Computed values

a fit to the RPA's screening (on r²SCAN's bands) gives orthorhombic cadmium metastannate an inverse range of the screening of 1.44 Å⁻¹. a fit to the RPA's screening (on r²SCAN's bands) predicts that YIn$_{11}$N$_{12}$ (Pmc2$_1$) has an inverse range of the screening of 1.29 Å⁻¹. a fit to the RPA's screening (on r²SCAN's bands) predicts that Be$_2$NiO$_3$ (P$\bar{4}$m2) has an inverse range of the screening of 1.43 Å⁻¹. a fit to the RPA's screening (on r²SCAN's bands) predicts that lithium aluminium oxide (LiAlO$_2$) (Pna2$_1$) has an inverse range of the screening of 1.38 Å⁻¹. a fit to the RPA's screening (on r²SCAN's bands) predicts that InGaAlSb$_3$ (Imm2) has an inverse range of the screening of 1.12 Å⁻¹. a fit to the RPA's screening (on r²SCAN's bands) predicts that ordered Zr$_{0.5}$Ti$_{0.5}$NbO$_3$N (P$\bar{1}$) has an inverse range of the screening of 1.46 Å⁻¹. a fit to the RPA's screening (on r²SCAN's bands) gives carborundum (SiC) (Pbam) an inverse range of the screening of 1.42 Å⁻¹. a fit to the RPA's screening (on r²SCAN's bands) gives Al$_2$Ti$_2$GeO$_9$ (R$\bar{3}$c) an inverse range of the screening of 1.47 Å⁻¹. a fit to the RPA's screening (on r²SCAN's bands) predicts that olivine-type dicalcium germanate has an inverse range of the screening of 1.38 Å⁻¹. a fit to the RPA's screening (on r²SCAN's bands) predicts that CuAl$_2$Si$_2$As$_5$ (C2) has an inverse range of the screening of 1.20 Å⁻¹. a fit to the RPA's screening (on r²SCAN's bands) predicts that ZrSn$_2$O$_6$ (P4$_2$/mnm) has an inverse range of the screening of 1.42 Å⁻¹. a fit to the RPA's screening (on r²SCAN's bands) predicts that Mg$_4$Zr$_{13}$O$_{30}$ (P1) has an inverse range of the screening of 1.42 Å⁻¹. a fit to the RPA's screening (on r²SCAN's bands) gives ordered Ba$_{0.5}$Sr$_{1.5}$ScGaO$_5$ (P$\bar{6}$2c) an inverse range of the screening of 1.34 Å⁻¹. a fit to the RPA's screening (on r²SCAN's bands) predicts that barium fluorotitanate (BaTiF$_6$) (R$\bar{3}$m) has an inverse range of the screening of 1.43 Å⁻¹. a fit to the RPA's screening (on r²SCAN's bands) gives BeGeO$_3$ (Aem2) an inverse range of the screening of 1.39 Å⁻¹. a fit to the RPA's screening (on r²SCAN's bands) gives TlNbO$_2$Br$_2$ (Amm2) an inverse range of the screening of 1.22 Å⁻¹.